First-principles data

PET-OMat-S (machine-learned potential) predicts that Pt2Ag2Zn in I4/mmm has a Voigt–Reuss–Hill shear modulus of 46.62 GPa, an E_Hill of 125.9 GPa, an elastic stiffness constant C11 of 223.1 GPa, an elastic stiffness constant C12 of 81.21 GPa, an elastic stiffness constant C13 of 120.5 GPa and an elastic stiffness constant C33 of 169.2 GPa.
WC gives Hf2CS MAX phase in P63/mmc an E_form of -1.44 eV/atom.
LDA predicts that Ti2HgCl4 in C2/m (P = 2 GPa) has a softest optical mode frequency at q = 0 (negative if unstable) of 23.59 1/cm.
PET-OMAD-S (machine-learned potential) predicts that HfNb2Mo in P4/mmm ([001], [100] shear strain component = +1.5%) has an energy relative to the unstrained structure of 0.455 meV atom⁻¹ and a shearing stress of 0.548 GPa.
PET-OMAD-S+D3(BJ) (machine-learned potential) predicts that GeSiO4 in P21/c has an atomic volume of 8.5 Å^3/atom.
BEEF-vdW predicts that MgCdZn2 in Cmmm has an atomic volume of 19.4 Å^3/atom.
SOGGA predicts that InNiSb in F-43m has an atomic volume of 19.5 Å^3/atom.
LDA predicts that TiNi4Ga in C2/m has a computed bandgap energy of 0.00 eV.
mBEEF predicts that GaAl4As4Bi in I-4m2 has a harmonic average of the effective mass of holes over crystal directions of 0.345 m_0.
HSE06 predicts that NbW in Fd-3m (under uniaxial strain of -3% in the [001] direction) has a computed bandgap energy of 0.00 eV.
r2SCAN gives Ba2LaBiO6 in R-3 an atomic volume of 17.1 Å^3/atom.
PBEsol gives CaLaSi2 in Amm2 an E_form of -0.68 eV/atom.
SCAN+rVV10 gives PtCu3 in Pm-3m a D(E) averaged from about 0.2 eV below to about 0.2 eV above E_F of 0.487 states/eV per atom and an average v_F of 5.628 10⁵ m/s.
OFR2 gives NaMoCl6 in R-3 (+3% strain along [0001], no Poisson relaxation) a D(E) averaged from about 0.2 eV below to about 0.2 eV above E_F of 0.658 states/eV per atom, a DOS spin polarization near E_F of 99.98 %, a largest on-site spin moment of 0.890 μ_B, an energy relative to the unstrained structure of 0.451 meV atom⁻¹ and a uniaxial stress σ (positive in tension) of 0.805 GPa.
TASK gives Tl2BiOF5 in I4mm (remark: doubtful) a CBM effective mass of 5.75 m_0.
WC+SOC gives WGe2 in I4/mmm (+2% biaxial strain in the (001) plane) a D(E) averaged from about 0.2 eV below to about 0.2 eV above E_F of 0.267 states/eV per atom and an average v_F of 3.948 10⁵ m/s.
PBEsol gives NaTlFe2Te4 in C2 a mass per unit volume of 6.234 g/cc, an average nearest-neighbor distance of 2.680 angstrom, a lattice constant a of 7.434 angstrom, a unit-cell parameter b of 11.95 angstrom, a cell parameter along the c axis of 5.620 angstrom and a cell angle beta (conventional cell) of 115.0 degrees.
AM05 gives MgNbPt2 in P4/mmm (remark: doubtful) a D(E) averaged from about 0.2 eV below to about 0.2 eV above E_F of 0.403 states/eV per atom and an average v_F of 5.911 10⁵ m/s.
WC gives LiNbPtZn in F-43m a harmonic average of the effective mass of holes over crystal directions of 0.220 m_0.
EAM (force field) gives CoCuAl4 in R-3m an elastic stiffness constant C11 of 102.4 GPa, an elastic stiffness constant C12 of 92.95 GPa, an elastic stiffness constant C13 of 102.6 GPa, an elastic stiffness constant C33 of 99.85 GPa and an elastic stiffness constant C44 of 12.60 GPa.
PET-OMAD-S (machine-learned potential) gives Ca3AsBrCl2 in P4/mmm a bulk modulus of 39 GPa.
r2SCAN predicts that Ta3Al2 in P4/mbm has a lattice constant a of 6.941 angstrom, a cell parameter along the c axis of 3.478 angstrom, a mass per unit volume of 11.83 g/cc and an average nearest-neighbor distance of 2.583 angstrom.
r2SCAN gives Si2GeSn in R3m (P = 2 GPa) a volume change of -2.590 %.
r2SCAN predicts that Ag3BiSe4 in I-42m has an E_form of -0.11 eV/atom.